The reaction Cl* + MoO2Cl2 → MoO2Cl3* (bound by one of its O in the place of that Cl) on chlorinated monoclinic HfO2(-111), with 2.3 terminal Cl and 6.9 bridging Cl per nm² (1.31 nm² cell) was studied in ωB97M-V//r2SCAN+rVV10 (remark: not checked against measurements; includes the strain of a crowded layer), where its reaction energy (from the separated reactants to the adsorbed products) equals -0.32 eV.
The reaction RuCp2 → Ru(C5H5)* + C5H5* (opening one of the surface's Si-O bonds; RuCp2 = bis(cyclopentadienyl)ruthenium) on amorphous SiO₂ with a surface F density of 4.1 nm⁻² (A = 1.45 nm² per cell) was studied in HSE06-D3(BJ)//r2SCAN+rVV10 (remark: not checked against measurements; one patch of a glass that a learned potential made; the slab has a lower form), where its reaction energy (from the separated reactants to the adsorbed products) equals 2.64 eV.